Calculated properties

rev-vdW-DF2 gives CH3CH(CH3)NH2 on Co/Si-terminated CoSi2(110) a shortest N–Co bond length between adsorbate and surface of 2.08 angstrom, a longest C-C bond length in the adsorbate of 1.53 angstrom and a d(C–N) in the adsorbate of 1.50 angstrom.